DFT results

PBE+SOC run on LuIn3 (Pm-3m), on the lattice of LaIn3 finished: calculated band-gap energy = 0.00 eV [experiment: unstrained LuIn3 (AuCu3 type, Pm-3m): band gap = 0 eV (a metal, no gap)]
WC run on AlSbO4 (C2221), at 1.5 GPa finished: calculated band-gap energy = 2.60 eV
rev-vdW-DF2 run on GST124 (GeSb2Te4), 2D form finished: calculated band-gap energy = 0.37 eV
HSE06@PBE run on InGa3O6 (R3) finished: calculated band-gap energy = 3.80 eV [experiment: (In0.25Ga0.75)2O3 (alloy): band gap = 4.55 eV (film)]